| crystal | symmetry | case | theory | result |
|---|---|---|---|---|
| hexagonal ZrSe | P63/mmc | - | LDA | density of states within about 0.2 eV of the Fermi energy 0.357 states/eV per atom; average Fermi velocity 3.809 10⁵ m/s |
| CuNi3Au3In3 | P3m1 | - | AM05 | density of states within about 0.2 eV of the Fermi energy 0.471 states/eV per atom |
| tetragonal Nb5Ag2 | I4/mmm | +2.4% biaxial strain parallel to (110), zero out-of-plane strain | r2SCAN | density of states within about 0.2 eV of the Fermi energy 0.860 states/eV per atom; strain energy 19.05 meV per atom; average in-plane stress (σxx + σyy)/2 (tensile > 0) 7.056 GPa |
| tetragonal Ba2NiP2 | I4/mmm | - | AM05 | density of states within about 0.2 eV of the Fermi energy 0.858 states/eV per atom; spin polarization near the Fermi level -14.81 %; maximum spin magnetic moment on a single atom 0.519 Bohr magnetons |
| Ti4PdCu | I422 | - | vdW-DF2 | density of states within about 0.2 eV of the Fermi energy 1.631 states/eV per atom; energy relative to the P4/mmm phase 152.4 meV per atom |
| Au4In3Sb3 | P3m1 | +2% biaxial strain in the (0001) plane | r2SCAN+D3(BJ) | density of states within about 0.2 eV of the Fermi energy 0.358 states/eV per atom |
| trigonal Pt2Ni3Pb4 | P3m1 | pressure: 3 GPa | HSEsol | density of states within about 0.2 eV of the Fermi energy 0.348 states/eV per atom |
| monoclinic WCo2 | C2/m | pressure: 12 GPa | r2SCAN | density of states within about 0.2 eV of the Fermi energy 0.967 states/eV per atom |